Calculated properties

Task: estimate the PBEsol result for the band of the antisymmetric deformation of CH3 bonded to three Ru (6 modes per cell) at the reacting site after the step AlMe2* → AlMe* + Me* (earlier: AlMe3 monomer dissociates at its bond to Me) on pristine Ru(0001) slab (1.0 nm² per periodic cell) (remark: such values missed their lab check in r2SCAN+rVV10; one Me had left the Al atom beforehand, which the equation doesn't show; the product may have lower forms).
Answer: intensity-weighted harmonic frequency ΣI_iω_i/ΣI_i 1223 cm^-1

Task: estimate the PBEsol result for the band of the Si-Cl stretch of Cl bonded to Si (one mode per cell) at the reacting site after the step O-H* + SiMe3Cl → O-SiMe2Cl* + CH4 on amorphous SiO2 slab bearing 4.1 OH per square nanometer of surface (1.5 nm² per periodic cell) (remark: one small patch, and a learned potential made the glass; the product may have lower forms).
Answer: ⟨d⟩ of the stretching bonds 2.107 angstrom

Task: estimate the TASK result for a gallium vacancy near the interface of SiO2 with the two polar faces of GaN (0.6 Å inside GaN from its Ga-polar (0001) interface with SiO2 (interface 1), bonded to 3 N and 1 O) (remark: one site in one model; a nearby site is lower; a lower state of another sort isn't counted; includes a wider rearrangement of the stack; the carrier is trapped on other atoms nearby; the same calculation in HSE06 missed its lab check).
Answer: effective correlation energy U for defect charge q = 0 0.01 eV and effective correlation energy U for defect charge q = -1 -1.12 eV

Task: estimate the HSE06//r2SCAN+rVV10 result for initially bare rutile SnO2(110), after replacing 4.7 O per nm² by 2 F each (1.29 nm² cell) (remark: sensitive to the slab's thickness).
Answer: Ev of the slab's upper half relative to E_vac -10.82 eV and conduction band minimum of the slab's upper half relative to vacuum -7.07 eV

Q: What does HSE06 on r2SCAN geometries give for a Ga atom (neighbours O at 1.81, 1.82, 1.88 and 1.90 Å; nearest metal Zn at 2.78 Å; 4.67 Å from the defect) at an O vacancy holding one H (charge 0; as H on metal; the missing O was bonded to 2 Ga and 1 Zn; nearest metals Zn at 1.7 Å, Ga at 2.1 Å, Ga at 2.1 Å, Ga at 3.4 Å and Zn at 3.4 Å) in gallium zinc oxide (amorphous, 1 Ga per 2 Zn) (remark: not checked against measurements; a learned potential made the glass; it may ionize in a larger cell; this method's Ga and In couplings were 30 to 70% too small in two measured radicals; the isotropic part lacks core polarization; this form is never the stable one in HSE06)?
A: The isotropic average Tr(A)/3 of the ⁶⁹Ga hyperfine tensor is 38.9 MHz, the principal ⁶⁹Ga hyperfine coupling constant of smallest magnitude is 36.7 MHz, the intermediate-magnitude ⁶⁹Ga A-tensor principal component is 36.9 MHz and the ⁶⁹Ga HFC tensor principal value of greatest magnitude is 43.0 MHz.

Q: What does HSE06 on r2SCAN geometries give for a Ga atom (bonded to 4 O at 1.86 to 1.92 Å) in amorphous In-Ga-Zn oxide (In:Ga:Zn = 2:1:1) (defect-free, quenched sample 8) (remark: such values missed their lab check; a learned potential made the glass)?
A: The ⁷¹Ga quadrupolar coupling constant C_Q is 15.4 MHz.

Task: estimate the r²SCAN result for a Ga atom (bonded to 4 O; 2.69 Å from the defect) at interstitial H (charge -1; as a hydroxyl; nearest metals Ga at 2.4 Å, Ga at 2.4 Å, Ga at 2.7 Å, Zn at 2.8 Å and Ga at 3.1 Å) in gallium zinc oxide (amorphous, 2 Ga per 1 Zn) (remark: such values missed their lab check; a learned potential made the glass; metals trap two of the electrons; includes a lasting rearrangement of the glass).
Answer: ⁷¹Ga quadrupolar coupling constant C_Q 9.2 MHz and asymmetry parameter of the nuclear quadrupole interaction 0.75

Q: What does r²SCAN give for a bismuth substitutional on silicon in dinickel silicide (Ni2Si) in Pnma (rich limits from the elemental reference phases or the onset of spontaneous vacancy formation, neglecting secondary compound phases) (remark: not checked against measurements)?
A: The Bi impurity formation energy in the Ni-rich limit, referenced to bulk Bi is 2.33 eV and the Bi impurity formation energy in the Si-rich limit, referenced to bulk Bi is 3.91 eV.

Task: estimate the r²SCAN result for vanadium at the [1-10] tilt Σ3 (111) symmetric coincidence-site-lattice grain boundary in BCC Mo (0.69 nm² per solute atom) (remark: this method missed its lab check).
Answer: energy change on moving the solute from a substitutional site in bulk Mo to the most stable segregation site -0.01 eV

Task: estimate the r²SCAN result for an additional zinc atom in the amorphous GeO2 matrix (charge state q = 0, lowest-energy site per supercell, averaged over supercells) (remark: a learned potential made the glass).
Answer: Bader partial charge of zinc 1.38 e and spin moment of the whole cell (N↑ − N↓) 0.0 Bohr magnetons

Task: estimate the harmonic transition-state theory on rev-vdW-DF2 result for the surface reaction HCOOH_ads → HCO_ads + OH_ads on Rh(211) with a Cl precoverage of 5.6 × 10¹⁴ atoms/cm² (slab cell with a surface area of 1.07 nm²) (remark: this method missed its lab check on clean surfaces' barriers; the barrier may be too high, as the path starts above the reactants' lowest state; the layer rearranges into a higher form than its reference, and a lower one may exist).
Answer: log₁₀ of the forward rate constant kf (s⁻¹) at 200 °C 2.0, log₁₀ of the forward rate constant kf (s⁻¹) at 300 °C 3.8, log₁₀ of the forward rate constant kf (s⁻¹) at 400 °C 5.0, log10 of the reverse rate constant in s⁻¹ at 300 °C, per site at unit coverages 7.0 and log10(sr) at 300 °C, with sr the reactive sticking coefficient without blocking by the layer -8.2

Task: estimate the r²SCAN result for the nitrogen self-interstitial in c-boron nitride (charge 0, D2 but nearly D2d symmetry, local vibrational mode: the highest of 2, mainly a stretch of N-N).
Answer: fraction of the mode's kinetic energy localized on the defect's N atom 0.49, modal KE fraction (N neighbor, 1.27 Å from defect N) 0.49 and vibration angle of the defect's N atom from a ⟨100⟩ direction 0 °

Q: What does ωB97M(2) with measured sublimation enthalpies and rev-vdW-DF2's formation energy of the solid give for the reaction NiCp(NO)(g) + 2 SiH3CH3(g) → NiSi2(s) + 3/4 CpH(g) + 5/8 C2H2(g) + HCN(g) + CO(g) + 41/8 H2(g) (remark: the same calculation in ωB97M-V missed its lab check)?
A: The reaction enthalpy at 298 K is 1.58 eV.

Q: What does ωB97M-V/C-PCM//B3LYP-D4 give for wet-etch cleavage of the Hf–O bond of Hf(OH)3–OAl(OH)2(H2O) (doped/mixed HfO2 cluster model) by OH⁻(aq) (3 additional explicit water molecules, 1 M etchant, hydrolysis) (remark: this method missed its lab check; the change with temperature is unreliable; the metal has fewer neighbors than in many solids, so may react far more easily than its film; the metal may hold too few waters; ωB97M-V's barriers on metals are below measured ones; forms with a further bridge, which can be much lower, were left out)?
A: The common logarithm of the transition-state theory (TST) rate per bond per second in 1 molar etchant at 80 °C is 6.9.

Q: What does rev-vdW-DF2 give for crystalline W(tBuC5H4)2H2 (molecular crystal, space group P-1, Z = 2 in the primitive cell, hypothetical structure based on the Mo analogue) (remark: this method missed its lab check on differences between like compounds; this functional's sublimation energies depend on the pseudopotentials)?
A: The solid-to-gas enthalpy change at 298 K is 116.9 kJ/mol.

Q: What does DD-PBE0 give for Cl_i defect in amorphous In-Ga-Zn oxide, cation ratio In:Ga:Zn = 3:2:1 (remark: a learned potential made the glass; not checked against measurements; a lower hop is often missed; one hop doesn't show how mobile it is)?
A: The σ over sites of the minimum single-hop migration barrier, Cl at q = -1 is 0.60 eV.

Q: What does harmonic transition-state theory on optB88-vdW//rev-vdW-DF2 give for the reaction Co(iPr-amd)2* → Co(CH3CH(CH3)NC(CH3)NC(CH3)CH3)(iPr-amd)* + H* on Co/Si-terminated CoSi(100) precovered with 1.9 N(CH3)2 per nm² (1.56 nm² cell, iPr-amd: N,N'-diisopropylacetamidinate) (remark: the same calculation in rev-vdW-DF2 missed its lab check on clean surfaces' barriers; the barrier may be far too high, as the path may not begin at the reactant's lowest pose; may be too fast, as any rise to the separated fragments isn't counted)?
A: The log10(sr) at 300 °C, with sr the reactive sticking coefficient without blocking by the layer is -3.3.

Q: What does DD-PBE0 give for self-trapped holes (a peroxide at charge +2) in amorphous In-Zn oxide (In:Zn = 5:1) (on atoms a few Å around a VBM O site, original O–In distances 2.16, 2.16, 2.25, 2.49 Å, EF = CBM, perfect-film reference) (remark: a learned potential made the glass; not checked against measurements, and a related check on crystals missed; a single hole may be bound too weakly; one site in one model)?
A: The defect formation energy E^f[X^q] for q = +1 is 1.63 eV.

Q: What does r2SCAN+rVV10 give for 1H-WSe2 monolayer (free-standing) with two nearest-possible Se vacancies on opposite faces, plus one Ar atom (remark: r2SCAN+rVV10 missed its lab check on the few such cases measured; bonds of the sheet break open; new bonds form within the sheet)?
A: The permeation TS energy (gas-phase reference) is 5.52 eV and the permeation barrier from the physisorbed state is 5.67 eV.

Q: What does TASK on r2SCAN geometries give for Zn2SnO4 (P4122) with Ti at 3.12% of the Zn positions and a dopant density of 7.7×10^20 cm^-3 (uncharged dopants in a regular array, each next to 6 oxygen atoms, r2SCAN lattice as before doping, SOC ignored) (remark: the same calculation in HSE06 missed its lab check)?
A: The theoretical electron-induced band gap change in the pristine host (jellium model, equal carrier density) is -0.028 eV, the increase in the absorption threshold energy on adding the same number of electrons to the undoped host in jellium is 0.858 eV, the electron optical mass in the jellium-doped pure host at equal carrier density is 0.414 m₀ and the bare free-carrier plasmon energy of the impurity-free host with the same number of added electrons in jellium is 1.60 eV.

Task: estimate the HSE06 on r2SCAN+rVV10 geometries result for antipolar orthorhombic (Pbca) Hf0.5Zr0.5O2 with K on 6.25% of the cation sites and compensating vacancies on 4.69% of the O sites (stress-free, one quasi-random Hf15Zr15K2O61 cell) (remark: not checked against measurements; a more distorted form of the stress-free polar phase is lower).
Answer: total energy difference with respect to the polar Pca2_1 polymorph -23.4 meV per formula unit

Q: What does HSE06 give for a tantalum substitutional on aluminum in 2H-aluminum nitride (charge -1, spin 3/2, about Cs symmetry, nucleus: N with 3 Al at 1.82 to 1.86 Å and 1 Ta at 2.08 Å, 2.08 Å from the atom with the most spin, mean of 2 alike) (remark: sensitive to the k-mesh)?
A: The ¹⁴N isotropic hyperfine coupling constant is 2.22 MHz, the dipolar hyperfine coupling T of ¹⁴N (A∥ = A_iso + 2T) is -0.99 MHz, the Voronoi spin population of the atom is 0.144 electrons, the PAW-sphere s spin population of the atom is 0.003 electrons and the l = 1 component of the spin population in the atom's PAW sphere is 0.040 electrons.

Task: estimate the r²SCAN result for a free-standing 1.12 nm thick (111) film of RuAl in Pm-3m (13 atomic layers, both faces Al-terminated, with 6.5 F atoms/nm² adsorbed in an ordered layer on the top face) (remark: not checked against measurements).
Answer: [E(slab + n F) − E(slab) − (n/2) E(F2)]/n without ZPE -4.29 eV

Q: What does harmonic transition-state theory on optB88-vdW//rev-vdW-DF2 give for the reaction MoH2(cyclo[CCHCHCHCH])(Cp)* → MoH2(Cp)* + cyclo[CCHCHCHCH]* on Mo/Si-terminated tetragonal MoSi2(110) (remark: the same calculation in rev-vdW-DF2 missed its lab check on barriers; an adsorbate's ring lies on the surface, and has nearly left its metal)?
A: The log₁₀ of the forward rate constant kf (s⁻¹) at 200 °C is -3.0, the log₁₀ of the forward rate constant kf (s⁻¹) at 300 °C is -0.1 and the log₁₀ of the forward rate constant kf (s⁻¹) at 400 °C is 2.0.